Q: What does DFT (r2SCAN) give for interstitial F in monoclinic HfO2 (space group P21/c) (charge -1)?
A: The interatomic distance r_F–O (2nd nearest O) is 2.32 Å, the F–O stretching force constant for the 2nd nearest O atom is 5.8 eV/Å², the d(F–O) for the 3rd nearest O atom is 2.39 Å, the k_stretch(F–O) for the 3rd nearest O is 4.6 eV/Å², the F–O distance (4th nearest O atom) is 2.43 Å and the spring constant along the line from fluorine to the 4th closest oxygen atom is 4.1 eV/Å².

Q: What does harmonic transition-state theory on optB88-vdW//rev-vdW-DF2 give for the reaction TiCpCl3* + SiH3* → TiCpCl2* + SiH3Cl* on Si-terminated C49-TiSi2(021) (axes a < c < b) (remark: the same calculation in rev-vdW-DF2 missed its lab check on barriers; an adsorbed state has a lower form, perhaps behind a barrier; a lower minimum lies just before the saddle; only an estimate, as no saddle converged)?
A: The log10 of the forward reaction rate per site in s⁻¹ at unit coverages and 200 °C is 0.4, the log10 of the forward reaction rate per site in s⁻¹ at unit coverages and 300 °C is 2.5 and the log10 of the forward reaction rate per site in s⁻¹ at unit coverages and 400 °C is 4.1.

Task: estimate the DFT (r2SCAN) result for a freestanding 1.88-nm-thick (101)-oriented thin film of tetragonal Al3 Hf1 (space group I4/mmm) (tI8 D0₂₂ lattice, 21-layer slab cut 0.90 Å above the next Al layer, Al termination top and bottom, at 300 K, current parallel to [010]) (remark: not checked against measurements; partly reconstructed from the ideal cut).
Answer: ballistic conductance per unit width 9.76 G₀/nm, specific ballistic conductance Gb/A 0.402 ×10¹⁵ S/m², bulk-normalized ballistic conductance per area 0.771 and conductivity normalised by its bulk value at the same constant τ 0.647

Task: estimate the ωB97X-D3(BJ) result for the product complex of the gas-phase ligand exchange Nb((CH3)3CN)(N(CH3)2)3 + BCl3 → Nb((CH3)3CN)(N(CH3)2)2Cl + BCl2N(CH3)2 (S = 0).
Answer: entropy minus the summed entropies of the isolated reactants, all at 1 bar and 298 K -222.1 J/(mol K), length of the additional N-B bond between the two reactants 1.58 Å, MBO of the extra N–B bond between the two reactants 0.81 and Hirshfeld fragment charge (first reactant) 0.48 e

Task: estimate the DFT (r2SCAN) result for orthorhombic Ni1 Si1 (space group Pnma) (MnP structure with b < a < c, strained uniaxially along the (010) normal, no lateral cell relaxation) (remark: not well converged with the k-mesh, so an early peak may not be real; past the first instability in r2SCAN).
Answer: Cauchy stress at 15% tensile strain 27.7 GPa, Cauchy stress at 18% tensile strain 30.4 GPa, Cauchy stress at 21% tensile strain 32.5 GPa, Cauchy stress at 24% tensile strain 33.9 GPa, Cauchy stress at 27% tensile strain 35.0 GPa and Cauchy stress at 30% tensile strain 35.9 GPa

Q: What does RPBE on r²SCAN+rVV10 geometries give for ferroelectric orthorhombic (Pca2_1) Hf0.5Zr0.5O2(001) sandwiched between short-circuited Si-terminated CoSi2(001) electrodes (8 cation planes thick, ordered alloy, fluorite-type CoSi2 strained to fit the film, abrupt single-domain model, polarization counted from cubic fluorite, with 1/2 O removed and 1/2 N added for each outermost cation at its top interface, at the bottom electrode) (remark: the same calculation in r2SCAN+rVV10 missed its lab check; the electrode is strained by up to 5.1%; includes any change in the interface's bonding)?
A: The switching-induced shift of the electron injection barrier (P away from minus toward the electrode) is 0.05 eV.

Task: estimate the r²SCAN+rVV10 result for a polar Pca2_1 Hf0.5Zr0.5O2(001) slab between two RuAl(110) electrodes held at the same potential (8 cation planes thick, ordered alloy, CsCl-type RuAl strained to fit the film, abrupt single-domain model, polarization counted from cubic fluorite, with 1 O added for each outermost cation at its top interface, polarized away from the top interface) (remark: not checked against measurements; an electrode reconstructed).
Answer: mid-film out-of-plane polarization as a fraction of the bulk value 100 %

Task: estimate the PBEsol on HSE06 geometries result for the Y(Zr)–Ta(Zr) center in monoclinic ZrO2 (charge -1, spin 1/2, about C1 symmetry, nucleus: Zr with 7 O at 2.05 to 2.28 Å, 3.43 Å from the atom with the most spin) (remark: hardly checked against measurements for such a metal; the isotropic part lacks core polarization).
Answer: axial hyperfine parameter b of ⁹¹Zr (defined by A∥ = a + 2b) 0.74 MHz